| crystal | symmetry | case | functional | remark | result |
|---|---|---|---|---|---|
| Al3NP2 | C222, orthorhombic | +2% uniaxial strain parallel to [100] | GGA-PBEsol | - | energy relative to the unstrained cell 2.283 meV/atom; uniaxial stress, positive in tension 2.308 GPa |
| Sr2BiTaO6 | Amm2 | - | r²SCAN | - | theoretical band gap 3.69 eV |
| CdZn3SeTe3 | P3m1, trigonal | - | GGA-PBEsol | without LO-TO splitting | highest zone-center phonon 199 cm⁻¹ |
| HfGeN2 | P4/mmm, tetragonal | - | GGA-PBEsol | - | bulk modulus 205 GPa |
| Ta3WVC5 | Imm2, orthorhombic | biaxially strained by +2% in the (001) plane | GGA-PBEsol | - | volume 10.7 Å³ per atom |
| Mo2WO9 | P-3m1 | at 5 GPa | GGA-PBEsol | - | change in volume -2.029 % |
| ZrNi4Pd | F-43m, cubic | - | SevenNet-l3i5 (machine-learned potential) | - | bulk modulus 186 GPa |
| Zr2TaNbN4 | P-6m2, hexagonal | - | PET-OMat-S (machine-learned potential) | - | elastic constant C44 120.5 GPa |